According to r²SCAN + SOC, orthorhombic BaP4Te2 (space group #62) (remark: The undoped crystal's own electrons and holes change the coefficient by 10 μV/K or more up to 10¹⁸ per cm³ at 900 K, and the second set's often at heavier doping and lower temperature too. Those values hang on the gap, and on giving electrons and holes the same relaxation time. r2SCAN usually makes a gap too narrow. HSE06 gives these bands a gap of 1.64 eV) has a S_a (undoped, 600 K) of 246 μV/K, a Seebeck coefficient along b at zero doping and T = 600 K of -724 μV/K and an intrinsic Seebeck coefficient along the c axis at 600 K of -258 μV/K.
At the r²SCAN with HSE06 band edges level, InGaP2(110) with a Nb overlayer (remark: this method failed a lab check: a barrier's change between two contacts on one III–V crystal; this method failed a lab check: a barrier's change between two nitrides or other such compounds on Si or Ge) shows an n-type Schottky barrier height of 0.86 eV and a p-type Schottky barrier height of 0.88 eV.
At the DFT (r2SCAN) level, gold-197 Mössbauer spectra of orthorhombic La3Ag9Au2 (space group #71) shows an electric quadrupole splitting at the gold nucleus of 1.75 mm/s, an EFG tensor eigenvalue V_zz for Au of 16.5 ×10²¹ V/m² and a (V_xx − V_yy)/V_zz at the Au site of 0.02.
According to DFT (r2SCAN), rhombohedral Ca3LaIn4 (space group #166) has a width of the hyperbolic frequency range of 0.00 eV.
At the DFT (r2SCAN) level, tetragonal Hf2AuZn2 (space group #127) shows a magnitude of the Au quadrupole coupling constant of 210 MHz and a highest-frequency Au NQR line of 105 MHz.
At the DFT (r2SCAN) level, rhombohedral BaPtCuAl (space group #160) shows an EFG tensor eigenvalue V_zz for Pt of 27.7 ×10²¹ V/m² and a (V_xx − V_yy)/V_zz at the Pt site of 0.00.
According to HSE06 + SOC, electrons in the conduction band of trigonal Ge3TeSe2 (space group #156) has a maximum power factor per unit relaxation time (PF/τ) for Seebeck magnitudes ≥ 100 μV/K at 600 K of 35 ×10¹⁰ W/(m K² s).
At the DFT (r2SCAN) level, orthorhombic La2IrAgGe4 (space group #38) shows an EFG tensor eigenvalue V_zz for Ir of 2.56 ×10²¹ V/m², a (V_xx − V_yy)/V_zz at the Ir site of 0.68, a magnitude of the Ir quadrupole coupling constant of 50.6 MHz, a highest-frequency Ir NQR line of 27.2 MHz and an EFG tensor eigenvalue V_zz for Ag of -2.62 ×10²¹ V/m².
According to DFT (r2SCAN), monoclinic Pd8PtIn2 (space group #12) has an EFG tensor eigenvalue V_zz for Pt of -4.01 ×10²¹ V/m² and a (V_xx − V_yy)/V_zz at the Pt site of 0.26.
At the DFT (r2SCAN) level, hexagonal Zr3Co2CuAl3 (space group #189) shows a mean combined spin moment of each Co atom and the polarization it induces of 0.66 Bohr magnetons.
According to DFT (r2SCAN), iridium-193 Mössbauer spectra of rhombohedral RaIrF6 (space group #148) has an electric quadrupole splitting at the iridium nucleus of -6.62 mm/s, an EFG tensor eigenvalue V_zz for Ir of -42.8 ×10²¹ V/m² and a (V_xx − V_yy)/V_zz at the Ir site of 0.12.
According to r²SCAN+rVV10, C4H12AuN (space group P4/nmm) has a magnitude of the Au quadrupole coupling constant of 3.01 MHz and a highest-frequency Au NQR line of 1.51 MHz.
According to HSE06 + SOC, electrons in the conduction band of tuite (tricalcium phosphate) has a Seebeck coefficient (1e+18 cm⁻³ doping, 600 K) of -591 μV/K, a Seebeck coefficient (1e+19 cm⁻³ doping, 600 K) of -397 μV/K, a Seebeck coefficient (1e+20 cm⁻³ doping, 600 K) of -231 μV/K and a Seebeck coefficient (1e+21 cm⁻³ doping, 600 K) of -110 μV/K.
According to r²SCAN with HSE06 band edges, the Cl_{O} defect in orthorhombic calcium gallate (space group #33) (at (0.09, 0.13, 0.52) on Wyckoff site 4a, growth optimized to form this defect) has a midgap formation energy of 0.35 eV.
According to r²SCAN+rVV10, P42/mnm ZnSb2O6(100) on P43212 Y2Ge2O7(001) has a work of separation of 1.72 J m-2 and an interface dipole potential of 0.12 eV.
According to DFT (r2SCAN), tetragonal Fe2IrPd (space group #123) has an EFG tensor eigenvalue V_zz for Ir of 4.46 ×10²¹ V/m², a (V_xx − V_yy)/V_zz at the Ir site of 0.00, a magnitude of the Ir quadrupole coupling constant of 88.0 MHz and a highest-frequency Ir NQR line of 44.0 MHz.